Computed values

gas-phase dissociative electron attachment e⁻ + MeCHO → CH3CO + H⁻, parent molecule: acetaldehyde by PBE0-D3(BJ)//ωB97X-D3(BJ) (remark: not checked against measurements) => thermochemical onset at 0 K 3.07 eV